First-principles data

Within r2SCAN+rVV10, PtAsS4 (C2/m, monoclinic) is found to have a platinum 5d occupation number per atom of 8.2, an occupied Pt 5d band centre relative to E_F of -5.07 eV, an arsenic 4s occupation number per atom of 1.8, an occupied As 4s band centre relative to E_F of -11.41 eV, an arsenic 4p occupation number per atom of 2.6 and a sulfur 3p occupation number per atom of 4.4.
Within r2SCAN+U+rVV10, KCdMnCl6 (C2/c, monoclinic) is found to have a potassium 3p occupation number per atom of 6.0, a potassium 3p band centre (filled states only, valence band top at zero) of -11.63 eV, a cadmium 4d occupation number per atom of 10, a cadmium 4d band centre (filled states only, valence band top at zero) of -6.85 eV, a manganese 3d occupation number per atom of 5.0 and a manganese 3d band centre (filled states only, valence band top at zero) of -3.72 eV.
Ba2CeCo2O6 (C2/m, monoclinic) was studied in r2SCAN+U, where its cobalt 3d occupation number per atom equals 7.2, its cobalt 3d band centre (filled states only, valence band top at zero) equals -3.24 eV, its oxygen 2p occupation number per atom equals 5.1 and its oxygen 2p band centre (filled states only, valence band top at zero) equals -2.62 eV.
Within r2SCAN, YScPd2Bi2 (Pm, monoclinic) is found to have a bismuth 6s occupation number per atom of 1.6, a bismuth 6s band centre (filled states only, valence band top at zero) of -11.71 eV, a bismuth 6p occupation number per atom of 3.8 and a bismuth 6p band centre (filled states only, valence band top at zero) of -3.28 eV.
Within r2SCAN, Ca5Au2Ge2 (Cmce, orthorhombic) is found to have a gold 5d occupation number per atom of 9.9, an occupied Au 5d band centre relative to E_F of -4.74 eV, a germanium 4s occupation number per atom of 1.7, an occupied Ge 4s band centre relative to E_F of -8.02 eV, a germanium 4p occupation number per atom of 4.0 and an occupied Ge 4p band centre relative to E_F of -1.73 eV.
Within r2SCAN, Ca2Au7Al3 (P2/m, monoclinic) is found to have a gold 5d occupation number per atom of 9.7, an occupied Au 5d band centre relative to E_F of -5.06 eV, an aluminum 3p occupation number per atom of 2.7 and an occupied Al 3p band centre relative to E_F of -3.70 eV.
Within r2SCAN, AuZn2 (Pnma, orthorhombic) is found to have a gold 5d occupation number per atom of 9.8, an occupied Au 5d band centre relative to E_F of -5.26 eV, a zinc 3d occupation number per atom of 10 and an occupied Zn 3d band centre relative to E_F of -7.72 eV.
Sc2ZrS3 (P6_3/mmc, hexagonal) was studied in r2SCAN, where its scandium 3d occupation number per atom equals 2.0, its occupied Sc 3d band centre relative to E_F equals -3.66 eV, its zirconium 4d occupation number per atom equals 3.1, its occupied Zr 4d band centre relative to E_F equals -3.58 eV, its sulfur 3p occupation number per atom equals 4.7 and its occupied S 3p band centre relative to E_F equals -5.80 eV.